Computed values

Crystal	Symmetry	System	Functional	Density of states within about 0.4 eV of the Fermi energy [states/eV per atom]
Mo2VReS8	Cm	Sb substituting for S (site 6 of 8), 1 in 16	r²SCAN+D3(BJ)	0.256